{"compound": "ordered LiTa0.5Nb0.5O3", "space_group": "R3", "system": "neutral O interstitial, 40-atom supercell, elemental reference states", "method": "MACE-MPA-0 (machine-learned potential)", "E_form [eV]": 1.73}
{"compound": "SnSi3O8", "space_group": "C2", "system": "neutral Si interstitial, 24-atom cell, from the pure elements", "method": "PBEsol", "remark": "doubtful", "E_form [eV]": 0.68}